r2SCAN+rVV10 predicts that the (110) surface plane of monoclinic Cs2AsTe3 [P21/c] has an E_surf of 0.28 J m-2.